a-In–Ga–Zn–O with cation ratio In:Ga:Zn = 2:1:1, O atom (bonded to 1 In and 2 Ga at 1.84 to 2.15 Å), sample 6, generated by quenching, no defect introduced | r²SCAN (remark: such values missed their lab check; a learned potential made the glass) | ¹⁷O QCC (C_Q) 4.98 MHz | electric-field-gradient (EFG) asymmetry η 0.23
carbon-doped silicon (Fd-3m) with a substitutional dopant concentration of 9.2×10²⁰ cm⁻³ (1.85 at.%), neutral dopants on a regular lattice, r2SCAN cell of the dopant-free crystal, SOC off | TASK on r²SCAN geometries (remark: not checked against measurements) | calculated band gap E$_g$ of the undoped host 1.024 eV
isolated neutral Cr–Ba atom pair, head-on impact, CM-frame energies, lowest electronic state obtained | scalar-relativistic ωB97M-V (remark: not checked against measurements) | classical turning point at 1000 eV 0.617 Å | classical turning point at 3000 eV 0.4419 Å
gas-phase ion-pair formation e⁻ + ZnEt(NHtBu) → Zn(NHtBu)⁻ + C2H5⁺ + e⁻ | B2GP-PLYP-D3(BJ)//ωB97X-D3(BJ) (remark: not checked against measurements) | thermochemical onset at 0 K 9.78 eV
Hf$_{0.5}$Zr$_{0.5}$O$_2$:La,Al (P21/c monoclinic), La on 6.25% and Al on 6.25% of cation sites, compensating vacancies on 3.12% of O sites, zero stress, one Hf$_{14}$Zr$_{14}$La$_2$Al$_2$O$_{62}$ special quasirandom structure (SQS) | LDA (remark: not checked against measurements) | mean electronic dielectric constant 5.01
bare CoSi2(111), ending in a Si-Co-Si trilayer, surface Co atom (bonded to 7 Si, and to In of the adsorbate; 0.5 Å below the adsorbate-free surface's top heavy atom) beside intact adsorbed InCl3, coverage 0.91 per nm² | r²SCAN+rVV10 (remark: at best metastable, as a reacted form is lower) | smallest bond length d(Co–Si) 2.29 Å | longest Co–Si bond length 2.37 Å | r(Co_surf–In_ads) 2.51 Å
F-terminated amorphous Al$_2$O$_3$ (7.2 F nm⁻²), C atom (bonded to 2 C and N) of intact adsorbed aniline, 0.90 nm⁻² coverage | r²SCAN+rVV10 (remark: one small patch, and a learned potential made the glass; the surface is metastable, as it has a lower form; a bond of the surface opens) | interatomic distance between bonded C atoms 1.39 Å | bond distance R(C–N) 1.45 Å | vertical position with respect to the top non-H surface atom prior to adsorption 0.5 Å
methylated a-SiO$_2$ (SiOCH model) with 2.8 Si-CH$_3$ and 1.4 OH per nm², tricarbonyl(1,3-cyclohexadiene)ruthenium adsorbed on a full inhibitor layer of butylphosphonic acid (bound by BuPO3H2 + OH* → PC4H10O3* + H2O; 0.7 per nm²), 1.45 nm² periodic slab, gas held at 10 Pa | transition-state theory on r²SCAN+rVV10 (remark: not checked against measurements; one patch of a glass that a learned potential made; the slab may have a lower form; with estimated vibrations) | log10 of the equilibrium fractional coverage of the molecular (non-dissociated) precursor state at 250 °C, ignoring its reactions -8.4
isolated neutral Kr–Sr atom pair, in the lowest electronic state located | scalar-relativistic r²SCAN | ΔE from the lowest to the next-lowest electronic configuration found at R = 0.35 Å 0.55 eV | ΔE from the lowest to the next-lowest electronic configuration found at R = 0.4 Å 0.89 eV | ΔE from the lowest to the next-lowest electronic configuration found at R = 0.45 Å 0.85 eV | ΔE from the lowest to the next-lowest electronic configuration found at R = 0.9 Å 0.64 eV | ΔE from the lowest to the next-lowest electronic configuration found at R = 1 Å 0.38 eV | ΔE from the lowest to the next-lowest electronic configuration found at R = 1.1 Å 0.01 eV
gallium nitride, Re substituting for Ga, spin state with total moment 1 μB for defect charge +1 and 0 μB for defect charge 0 | r²SCAN (remark: one charge would lose its carrier to a band; such energies were too low in their lab check) | vertical electron photoionization energy of the defect in charge state 0 0.44 eV | vertical emission energy for radiative hole capture at charge state 0 1.92 eV
gaseous CH2NHMe, name: methylaminomethyl radical | ωB97M-V//ωB97X-D3(BJ) | contribution of carbon 2p atomic orbitals to the molecular orbital that loses an electron on vertical ionization 65 % | contribution of nitrogen 2p atomic orbitals to the molecular orbital that loses an electron on vertical ionization 27 % | r$_{rms}$ (ionized orbital, vertical ionization) 1.5 Å
Cu(111) with 1.1 Cl per nm² on its terrace, etch step *CuCl + *Cl → CuCl2(g) (the Cu is an adatom, and takes Cl from the terrace), 0.88 nm² cell | r²SCAN+rVV10 (remark: not checked against measurements; a higher saddle may lie on the way; the saddle may be that of another motion) | E$_a$ 0.19 eV | reverse reaction barrier with the products still adsorbed 0.31 eV
O diffusion along the Σ3(112)[1-10] symmetric tilt GB in fcc Rh | r²SCAN (remark: this method missed its lab check) | energy penalty for substitutional occupancy by O relative to its most stable state there 0.82 eV | energy of the O interstitial relative to the lowest-energy O configuration there 0.00 eV
dissociation of gaseous GeBr into Ge and Br atoms | B2GP-PLYP-D3(BJ)//ωB97X-D3(BJ) (remark: not checked against measurements; an atom's spin-orbit lowering may be too small) | dissociation energy at 0 K 3.51 eV
dissociative (e,2e) reaction of gas-phase ReO$_2$Cl$_2$ leading to neutral ReO$_2$Cl and the Cl⁺ ion | CCSD(T)//ωB97X-D3(BJ) (remark: not checked against measurements; some of this molecule's thresholds have a large triples correction) | thermochemical onset at 0 K 15.98 eV
gas-phase reaction Y(OSiMe3)3 → Y(OSiMe3)2 + OSiMe3 | PBE0-D3(BJ) | length of the Y-O bond to the dissociating ligand before dissociation 2.042 Å | cumulative Wiberg-Mayer bond order of the leaving ligand to the remaining fragment 0.85 | relaxed force constant of the dissociating bond 273 N/m | q$_{Bader}$(LG), reactant (LG = leaving group) -0.76 e | D$_e$ (frozen fragment geometries) 534 kJ mol⁻¹
HfO$_2$(-111) (monoclinic, hydroxylated, terminal OH 2.3/nm², bridging OH 2.3/nm²), band of the Hf-O stretch of OH bonded to Hf (mixed with the torsion of OH bonded to Hf; one mode per cell) at the reacting site after the step (O)2HfCl2* + H2O → (O)2HfCl(OH)* + HCl (earlier: HfCl4 binds at O-H and loses Cl as HCl, then the grafted group loses Cl as HCl to another O-H), slab model with a cell area of 1.3 nm² | r²SCAN+rVV10 (remark: not checked against measurements; the product may have lower forms) | per-cell infrared absorption intensity for light polarized normal to the surface 4.2 km/mol
aqueous cleavage of the Si-O bond of Si(OH)2-O in the ring Si(OH)2O(SiH2O)4 (a cluster model of SiO2) by water (helped by H3PO4), associative pathway, 3 additional explicit waters, etchant concentration 1 mol/L | r²SCAN-D4/SMD//B3LYP-D4 (remark: this method missed its lab check; the change with temperature is unreliable) | common logarithm of the transition-state theory (TST) rate per bond per second in 1 molar etchant at 80 °C -1.1 | common logarithm of the transition-state theory (TST) rate per bond per second in 1 molar etchant at 160 °C -0.6
InGaZnO$_4$ (amorphous), Ga atom (bonded to 4 O; 3.76 Å from the defect) at an O vacancy (charge 0; the missing O was bonded to 2 In and 1 Ga; nearest metals In at 1.9 Å, In at 1.9 Å, Ga at 3.0 Å, In at 3.1 Å and Ga at 3.5 Å) | r²SCAN (remark: such values missed their lab check; a learned potential made the glass; the sign means little, as η is near 1) | nuclear quadrupole coupling constant C_Q of ⁷¹Ga -23.6 MHz | electric-field-gradient (EFG) asymmetry η 0.94
β-Si$_3$N$_4$(0001) surface with 6.0 NH$_2$ and 6.0 NH groups per nm², surface N atom (bonded to 2 Si, and to Al of the adsorbate; 1.4 Å below the adsorbate-free surface's top heavy atom) beside the adsorbed product of the step N-AlEt2* + NH3 → N-AlEt(NH2)* + C2H6 (earlier: AlEt3 monomer binds at N-H and loses Et as C2H6), 0.67 nm⁻² coverage | r²SCAN ΔSCF on r²SCAN+rVV10 geometries (remark: its lab check passed, but had no case like this; the product may have lower forms) | E$_B$(N 1s) (adsorbate-free surface E$_{vac}$ = 0, calibrated to one experimental line) 399.93 eV | N 1s binding energy shift relative to the substrate peak -0.49 eV | N 1s CLS in the initial-state approximation, relative to the substrate peak -0.55 eV | N 1s core-level shift from the substrate line (final-state part only) 0.06 eV
pristine Ru(0001), reaction [C6H6N]* + Ru(dmbd)(CO)3 → [C6H6N]Ru(dmbd)(CO)2* + CO (Ru(dmbd)(CO)3 = tricarbonyl(2,3-dimethylbutadiene)ruthenium) at a full inhibitor layer of aniline (bound by aniline → C6H6N* + ½ H2; 1.9 per nm²), 1.57 nm² periodic slab model | r²SCAN+rVV10 (remark: not checked against measurements) | ΔE$_r$ for forming the adsorbed products from the non-interacting reactants -1.89 eV | reaction energy between isolated reactants and isolated products 0.29 eV
silicon, H at an interstitial site complexed with a Pt substitutional, charge -1, C1 but nearly Cs symmetry, local vibrational mode: the 2nd highest of 3, a bend or wag of H across its bond to Pt | RPBE at r²SCAN's lattice (remark: the ground state's spin is unsure) | harmonic mode frequency ω (64-site supercell, Brillouin zone sampled at one point) 601 1/cm
CHC adsorbed on IrSi(011) with Si termination (axes b < a < c), periodic surface cell of 1.57 square nanometres | r²SCAN+rVV10//rev-vdW-DF2 (remark: not checked against measurements; the surface itself rearranges) | ΔE$_f$ per adsorbate at 5.1 nm^-2 vs. CH$_4$(g) and H$_2$(g), mean 3.80 eV | ΔE$_f$ per adsorbate at 7.6 nm^-2 vs. CH$_4$(g) and H$_2$(g), mean 3.92 eV | ΔE$_f$ per adsorbate at 12.1 nm^-2 vs. CH$_4$(g) and H$_2$(g), mean 4.33 eV
amorphous gallium-zinc oxide (5:1 Ga:Zn), Ga atom (bonded to 4 O; 3.96 Å from the defect) at an O vacancy (charge 0; the missing O was bonded to 3 Ga; nearest metals Ga at 1.4 Å, Ga at 1.5 Å, Ga at 2.1 Å, Ga at 3.2 Å and Ga at 3.3 Å) | r²SCAN (remark: such values missed their lab check; a learned potential made the glass) | nuclear quadrupole coupling constant C_Q of ⁷¹Ga -9.1 MHz | electric-field-gradient (EFG) asymmetry η 0.86